Computed values

Ni4PtFeMn2 in P-1 by PBEsol => lattice constant a 3.558 Å, lattice constant b 4.393 Å, lattice constant c 6.712 Å, density 10.78 g/cm³, mean distance to the nearest neighbour 2.478 Å, mean distance from Fe to its 12 nearest neighbours 2.504 Å
Mo2Ir3Co3 in Pm by r²SCAN => lattice constant a 5.332 Å, lattice constant b 4.265 Å, lattice constant c 5.336 Å